First-principles data

Task: estimate the PBE0-D3(BJ)//ωB97X-D3(BJ) result for dissociative ionization of gaseous CH3CHF2 by electron impact to give CHF2 + CH3⁺ + 2 e⁻ (parent molecule: 1,1-difluoroethane).
Answer: thermodynamic threshold (T = 0 K) 13.97 eV

Q: What does HSE06 (partly with r2SCAN force constants) + T-matrix and Boltzmann transport give for a F interstitial defect in zinc-blende InAs (space group No. 216) (charge -1, defect conc. 1E20 cm-3, w/o free-carrier scattering) (remark: the same calculation in r2SCAN missed its lab check on dopants that give free carriers; the defect's scattering is probably a little low)?
A: The κ_lat at room temperature with boundary scattering (L = 20 nm) is 2.85 W m⁻¹ K⁻¹, the κ_lat at room temperature with boundary scattering (L = 100 nm) is 5.82 W m⁻¹ K⁻¹ and the κ_lat at room temperature with boundary scattering (L = 1000 nm) is 11.5 W m⁻¹ K⁻¹.

Task: estimate the r²SCAN result for a Ga atom (bonded to 6 O; to 5 O without the defect; 3.51 Å from the defect) at interstitial H (charge -1; as H on metal; nearest metals Ga at 1.6 Å, Zn at 1.7 Å, Ga at 3.1 Å, Ga at 3.1 Å and Ga at 3.1 Å) in underdense amorphous InGaZnO4 of density 5.53 g/cm³ (remark: such values missed their lab check; a learned potential made the glass; usually not the lowest form at this charge; the sign means little, as η is near 1).
Answer: NQCC C_Q for Ga-71 -18.1 MHz and asymmetry parameter η of the electric field gradient tensor 0.92

Q: What does PBEsol on r2SCAN geometries give for vacancy-mediated Pt diffusion in WSi2 (space group No. 139) (substituting for Si, as a complex with a vacant Si site) (remark: not checked against measurements; activation energies built on it missed their lab check)?
A: The E_m in the (001) plane is 0.59 eV, the upper bound on the migration barrier for three-dimensional diffusion is 2.60 eV and the peak energy of the highest impurity–vacancy exchange step, measured from the most strongly bound impurity–vacancy pair is 0.33 eV.

Task: estimate the transition-state theory on optB88-vdW//r2SCAN+rVV10 result for the reaction O-[C3H9Si]* + MoOCl4 → O-MoCl4(O[C3H9Si])* at a full inhibitor layer of (dimethylamino)trimethylsilane (bound by SiMe3(NMe2) + H* → SiC3H9* + C2H7N; 2.8 per nm²) on amorphous SiO2 with 4.1 OH per nm² (1.45 nm² cell, gas at 10 Pa) (remark: not checked against measurements; one patch of a glass that a learned potential made; the product can fall back, so it assumes a further step that takes 1 s; the slab has a lower form; with estimated vibrations).
Answer: log10 of the site-normalised net rate (s⁻¹) at 250 °C, parallel reactions not considered -13.2, log10 of the site-normalised net rate (s⁻¹) at 400 °C, parallel reactions not considered -12.7 and log10 of the site-normalised net rate (s⁻¹) at 550 °C, parallel reactions not considered -12.9

Task: estimate the r²SCAN result for an O vacancy with added H and F near the interface of amorphous SiO2 on amorphous InGaZnO4 (model 2) (0.4 Å into the amorphous SiO2 from interface 1) (remark: one site in one model; its depth differs with its charge; this method missed its lab check).
Answer: O–H separation at charge state +2 1.022 angstrom, ν̃_harm(O-H), charge state +2 2647 cm⁻¹, harmonic ω(O-D) at charge state +2 1927 cm⁻¹ and anharmonically corrected O-D stretch wavenumber for charge state +2 1623 cm⁻¹

Task: estimate the LDA on r2SCAN+rVV10 geometries result for a free-standing (100) film of 9 cation layers cut from anatase (I41/amd) TiO2 (bare) (remark: not checked against measurements).
Answer: E_surf (mean of both faces) 0.93 J/m^2 and abs. face-to-face vacuum-level offset 0.01 eV

Q: What does r2SCAN+rVV10 give for an isolated Ir atom on suspended defect-free single-layer 2H-MoS2, strained 6% biaxially in tension (remark: not checked against measurements)?
A: The penetration barrier through the sheet from the most stable site is 1.50 eV.

Q: What does PBE0-D3(BJ) give for the gas-phase reaction Mo(NMe2)4 + SiH4 → MoH(NMe2)3 + SiH3(NMe2) (remark: not checked against measurements; a ground state's spin is unsure)?
A: The reaction enthalpy change, ΔH_rxn (298 K) is 36.0 kJ mol⁻¹ and the entropy of reaction, ΔS_rxn (T = 298 K, P = 1 bar) is 78 J/(mol K).

Task: estimate the r2SCAN+rVV10 result for one Ga atom on free-standing monolayer 1H-MoS2 with one S vacancy in the upper face (remark: this method missed its lab check).
Answer: adsorption energy at the most stable site, relative to the isolated atom (positive = bound) 2.55 eV, E_TS (through-sheet penetration, free atom = 0) 2.37 eV, most favorable site energy measured from bulk gallium 0.48 eV, energy of the penetration transition state referenced to bulk Ga 5.40 eV, energy at the global minimum site vs. adatom on the pristine sheet -1.13 eV and energy at the top of the pass-through path measured from the adatom state on the pristine monolayer 3.79 eV

Task: estimate the r2SCAN+rVV10 on rev-vdW-DF2 geometries result for an ordered monolayer of the carboxylic acid C19H38O2 (R-COOH → RCOO* + ½ H2, R = octadecyl) on adsorbate-free W(110) surface (1-molecule cell, 3.54 molecules/nm²) (remark: this kind of calculation missed its lab check; such changes were mostly too negative; a carboxylate has bent over, and binds through its carbon too).
Answer: work function change upon coating -1.23 eV

Task: estimate the PBE0-D3(BJ) result for the gas-phase reaction SnBr2 → SnBr + Br (remark: spin-orbit coupling is treated only roughly).
Answer: bond dissociation enthalpy (BDE) at 298 K 323.6 kJ mol⁻¹ and entropy of reaction, ΔS_rxn (T = 298 K, P = 1 bar) 113 J/(mol K)